{"compound": "GaSe, 4 layers, AbbA CaaC BccB CbbC stacking order", "system": "atomic planes listed from the bottom, A/B/C for anions and a/b/c for cations", "method": "rev-vdW-DF2 with spin-orbit coupling", "remark": "not checked against measurements", "layer 1 contribution to the CBM (layers counted from the bottom) [%]": 20, "layer 2 contribution to the CBM (layers counted from the bottom) [%]": 28, "layer 3 contribution to the CBM (layers counted from the bottom) [%]": 30, "layer 4 contribution to the CBM (layers counted from the bottom) [%]": 22}